Simulation summary

Compound	Space group	System	Theory	Remark	Formation energy [eV]
CdSb6S8I4	P-1	neutral Sb vacancy (site 3 of 3), 38-atom cell, from the pure elements	optPBE-vdW	doubtful: it includes the strain energy of another functional's geometry	3.27
WV3SeTe7	R3m, no. 160	neutral W antisite on the Te site (W_Te) (site 6 of 7), supercell size: 36 atoms, reference: pure elements	rVV10	-	3.54
LaYBi	P4/nmm, no. 129	neutral Y vacancy defect (VY), supercell size: 24 atoms, reference: pure elements	DFT-PBEsol	-	0.84
NiCu	P63/mmc, no. 194	neutral Cu antisite on the Ni site (CuNi), 36-site supercell, μ_Cu at the Cu-rich limit	DFT (r2SCAN)	-	-0.17
ordered Cs0.5Li0.5I	P4/nmm, no. 129	neutral Li vacancy defect (VLi), supercell size: 64 atoms, reference: pure elements	hybrid DFT (HSE06)	doubtful: it includes the strain energy of another functional's geometry	3.60
Cd3Hg3S5Te	Cm, no. 8	neutral S vacancy defect (VS) (site 1 of 3), supercell size: 36 atoms, reference: pure elements	DFT (LDA)	doubtful: it includes the strain energy of another functional's geometry	2.00
V3W5	P4/mmm, no. 123	neutral vanadium antisite on the W site (next to 5 V and 9 W), 32-site supercell, μ_V at the V-rich limit	DFT-PBEsol	-	-0.05
Ti4WAl2C3	R3m	neutral Ti vacancy (site 1 of 4), 40-atom cell, from the pure elements	AM05	doubtful: it includes the strain energy of another functional's geometry	6.87
Ta3MoS6Se2	Imm2, no. 44	neutral N at an interstitial site (N_i), supercell size: 24 atoms, reference: pure elements	rVV10	-	1.37
BaPt4In6	P-6m2, no. 187	neutral In vacancy defect (VIn) (12-fold site), supercell size: 33 atoms, reference: pure elements	PET-MAD-S 1.6 (machine-learned potential)	-	1.70
Ni4Ga3Ge	R3	neutral N interstitial, 32-atom cell, from the pure elements	DFT (r2SCAN)	-	2.97
strontium disilicide	R-3m, no. 166	neutral H at an interstitial site (H_i), 24-site supercell, μ_Si at the Si-rich limit	hybrid DFT (HSE06)	doubtful: it includes the strain energy of another functional's geometry	0.18
In6Ga2P3As5	P1, no. 1	neutral Ga antisite on the P site (GaP) (next to 2 Ga and 2 In), supercell size: 32 atoms, reference: pure elements	hybrid DFT (HSE06)	doubtful: it includes the strain energy of another functional's geometry	2.40
YNi12	I4/mmm	neutral O interstitial, 26-atom cell, from the pure elements	DFT (r2SCAN)	-	-2.57
Ag2CdGeS4	I-42m	neutral Ag vacancy, 32-atom cell, from the pure elements	hybrid DFT (HSE06)	doubtful: it includes the strain energy of another functional's geometry	1.58
VW3	Fm-3m, no. 225	neutral W vacancy defect (Va_W) (next to 8 W), 32-site supercell, μ_W at the W-rich limit	OFR2	doubtful: it includes the strain energy of another functional's geometry	4.53